## Ag2SiS3 (space group Cc), at 8 GPa
PBEsol results
static dielectric constant: 12

## hexagonal SrRbCO3F (space group P-6m2, no. 187), +2% biaxial strain in the (10-10) plane
r2SCAN+D3(BJ)-ATM results
static dielectric constant: 7

## zinc-blende GaN (space group F-43m), +2.4% biaxial strain in the (110) plane
r2SCAN results
static dielectric constant: 11
experimental value: unstrained GaN (zincblende, F-43m): static permittivity = 9.3

## CaScLiS3 (space group C2/m)
r2SCAN results
static dielectric constant: 17

## tetragonal HfCu2MgTe4 (space group I-42m, no. 121), -2% biaxial strain in the (001) plane
r2SCAN results
remark: doubtful
static dielectric constant: 11

## trigonal Zn5BeS4Se2 (space group P3m1, no. 156)
r2SCAN results
static dielectric constant: 9

## cubic IrTlCs2Cl6 (space group Fm-3m, no. 225)
PBEsol results
static dielectric constant: 11

## Sr2TaNbO7 (space group Cm)
PBEsol results
static dielectric constant: 11